A Ga atom (bonded to 5 O at 1.90 to 1.98 Å) in amorphous indium-gallium oxide (1:5 In:Ga) (pristine structure from quench run 5) was studied in r²SCAN (remark: such values missed their lab check; a learned potential made the glass), where its ⁷¹Ga quadrupolar coupling constant C_Q equals -12.1 MHz and its ηQ equals 0.61.